Crystal  Functional  Remark  Hole barrier [eV]
a-AlPrO₃ gate dielectric on GaN  r2SCAN with hybrid band edges  a learned potential made the glass; 4f levels left out  0.886
Zr₃Cu/a-Al₂O₃ interface  r2SCAN with HSE06 band edges  a learned potential made the glass; doubtful  4.56
IrTi/a-Al₂O₃ interface  r2SCAN with HSE06 band edges  a learned potential made the glass; doubtful  4.35
AlTa on amorphous ZrO2  r2SCAN with HSE06 band edges  a learned potential made the glass; doubtful  4.23
HfPb on amorphous ZrO2  r2SCAN with HSE06 band edges  a learned potential made the glass; doubtful  4.27
Sr₃Ru/a-HfO₂ interface  r2SCAN with HSE06 band edges  a learned potential made the glass; doubtful  4.66
Pm3̄m Ti₃AlN(100) on R3̄m Bi₂Se₃(0001)  r2SCAN+rVV10 with HSE06 band edges  this method failed a lab check: a barrier's change between two metals on one substrate  0.550
CoSn on amorphous ZrO2  r2SCAN with HSE06 band edges  a learned potential made the glass; doubtful  3.61